Computed values

In$_5$GaP$_5$As (space group Pmm2), on the lattice of In5GaP5Sb
functional: HSE06 hybrid DFT
computed direct band gap: 0.995 eV